Computed values

gaseous As(OMe), name: methoxoarsenic / binary-encounter-Bethe (BEB) theory on Hartree-Fock orbitals with an ωB97M-V threshold (remark: not checked against measurements) / electron-impact total ionization cross section (TICS) at 70 eV: 7.99 Å² / electron-impact total ionization cross section (TICS) at 100 eV: 7.72 Å² / electron-impact total ionization cross section (TICS) at 200 eV: 6.09 Å² / electron-impact total ionization cross section (TICS) at 500 eV: 3.56 Å² / electron-impact total ionization cross section (TICS) at 1000 eV: 2.15 Å²
gaseous RuOI, name: iodooxoruthenium / binary-encounter-Bethe (BEB) theory on Hartree-Fock orbitals with an ωB97M-V threshold (remark: not checked against measurements; its ionization threshold is unsure; Hartree-Fock's electronic state may differ from DFT's; a ground state's spin is unsure) / electron-impact total ionization cross section (TICS) at 70 eV: 11.0 Å² / electron-impact total ionization cross section (TICS) at 100 eV: 10.5 Å² / electron-impact total ionization cross section (TICS) at 200 eV: 8.27 Å² / electron-impact total ionization cross section (TICS) at 500 eV: 4.88 Å² / electron-impact total ionization cross section (TICS) at 1000 eV: 2.97 Å²
gaseous TeF, name: tellurium monofluoride / binary-encounter-Bethe (BEB) theory on Hartree-Fock orbitals with an ωB97M-V threshold (remark: not checked against measurements) / electron-impact total ionization cross section (TICS) at 70 eV: 5.54 Å² / electron-impact total ionization cross section (TICS) at 100 eV: 5.30 Å² / electron-impact total ionization cross section (TICS) at 200 eV: 4.16 Å² / electron-impact total ionization cross section (TICS) at 500 eV: 2.45 Å² / electron-impact total ionization cross section (TICS) at 1000 eV: 1.49 Å²
gaseous TaCl4(dmp), name: tetrachloro(3-dimethylaminopropyl)tantalum / binary-encounter-Bethe (BEB) theory on Hartree-Fock orbitals with an ωB97M-V threshold (remark: not checked against measurements; Hartree-Fock's electronic state may differ from DFT's) / electron-impact total ionization cross section (TICS) at 70 eV: 30.3 Å² / electron-impact total ionization cross section (TICS) at 100 eV: 29.5 Å² / electron-impact total ionization cross section (TICS) at 200 eV: 23.4 Å² / electron-impact total ionization cross section (TICS) at 500 eV: 13.6 Å² / electron-impact total ionization cross section (TICS) at 1000 eV: 8.25 Å²
gaseous InCl2(Me-amd), name: dichloro(N,N'-dimethylacetamidinato)indium / binary-encounter-Bethe (BEB) theory on Hartree-Fock orbitals with an ωB97M-V threshold (remark: not checked against measurements) / electron-impact total ionization cross section (TICS) at 70 eV: 22.8 Å² / electron-impact total ionization cross section (TICS) at 100 eV: 22.4 Å² / electron-impact total ionization cross section (TICS) at 200 eV: 18.1 Å² / electron-impact total ionization cross section (TICS) at 500 eV: 10.8 Å² / electron-impact total ionization cross section (TICS) at 1000 eV: 6.63 Å²
gaseous SeHI, name: hydridoiodoselenium / binary-encounter-Bethe (BEB) theory on Hartree-Fock orbitals with an ωB97M-V threshold (remark: not checked against measurements) / electron-impact total ionization cross section (TICS) at 70 eV: 9.73 Å² / electron-impact total ionization cross section (TICS) at 100 eV: 8.88 Å² / electron-impact total ionization cross section (TICS) at 200 eV: 6.42 Å² / electron-impact total ionization cross section (TICS) at 500 eV: 3.51 Å² / electron-impact total ionization cross section (TICS) at 1000 eV: 2.06 Å²
gaseous FeCl(CO)3, name: tricarbonylchloroiron / binary-encounter-Bethe (BEB) theory on Hartree-Fock orbitals with an ωB97M-V threshold (remark: not checked against measurements; Hartree-Fock's electronic state may differ from DFT's; a ground state's spin is unsure) / electron-impact total ionization cross section (TICS) at 70 eV: 13.0 Å² / electron-impact total ionization cross section (TICS) at 100 eV: 13.4 Å² / electron-impact total ionization cross section (TICS) at 200 eV: 11.7 Å² / electron-impact total ionization cross section (TICS) at 500 eV: 7.47 Å² / electron-impact total ionization cross section (TICS) at 1000 eV: 4.70 Å²
gaseous Rh(OH)3, name: trihydroxorhodium / binary-encounter-Bethe (BEB) theory on Hartree-Fock orbitals with an ωB97M-V threshold (remark: not checked against measurements; Hartree-Fock's electronic state may differ from DFT's) / electron-impact total ionization cross section (TICS) at 70 eV: 9.55 Å² / electron-impact total ionization cross section (TICS) at 100 eV: 9.85 Å² / electron-impact total ionization cross section (TICS) at 200 eV: 8.58 Å² / electron-impact total ionization cross section (TICS) at 500 eV: 5.44 Å² / electron-impact total ionization cross section (TICS) at 1000 eV: 3.40 Å²